{"compound": "MFM capacitor at V = 0 (film: Pca21 Hf0.5Zr0.5O2 (001), both electrodes: RuO2 (100) with O termination)", "system": "8 cation planes thick, ordered alloy, rutile RuO2 strained to fit the film, abrupt single-domain model, polarization counted from cubic fluorite, with 1/2 O removed for each outermost cation at its top interface, polarized toward the top interface, polarity named as it started, at the interface that the polarization points toward", "method": "r2SCAN+rVV10", "remark": "not checked against measurements; the film didn't stay uniform, so its phase and any polarization are only the starting ones; the relaxation didn't fully converge; an electrode reconstructed; the film reconstructed here", "areal density of O(film)–Ru(electrode) contacts [per nm²]": 3.8, "d_min(O_film–Ru_electrode) [Å]": 1.94, "average O(film)–Ru(electrode) bond length [Å]": 2.00, "areal density of Zr(film)–O(electrode) contacts [per nm²]": 7.6, "d_min(Zr_film–O_electrode) [Å]": 2.05, "average Zr(film)–O(electrode) bond length [Å]": 2.28}
{"compound": "polar Pca2_1 Hf0.5Zr0.5O2(001) slab between two RuAl(110) electrodes held at the same potential", "system": "8 cation planes thick, ordered alloy, CsCl-type RuAl strained to fit the film, abrupt single-domain model, polarization counted from cubic fluorite, with 1/2 O removed and 1/2 F added for each outermost cation at its top interface, polarized away from the top interface, at the interface that the polarization points away from", "method": "r2SCAN+rVV10", "remark": "not checked against measurements", "areal density of O(film)–Ru(electrode) contacts [per nm²]": 5.0, "d_min(O_film–Ru_electrode) [Å]": 2.05, "average O(film)–Ru(electrode) bond length [Å]": 2.27, "areal density of F(film)–Ru(electrode) contacts [per nm²]": 1.3, "d_min(F_film–Ru_electrode) [Å]": 2.35, "average F(film)–Ru(electrode) bond length [Å]": 2.35}